{"compound": "CaPd2O5", "space_group": "Cmcm", "method": "r2SCAN meta-GGA", "volume [Å³ per atom]": 11.6}